DFT results

1. Ba2Lu2O5 (Ima2, no. 46), neutral Li in an interstitial position (Li(i)), 36-site supercell: HSE06 calculated widest band gap in the vicinity of the Fermi level 2.485 eV, calculated electronic gap between occupied and empty levels 0.751 eV, total spin moment per cell 1 Bohr magnetons, largest local spin magnetic moment μ_spin 0.022 Bohr magnetons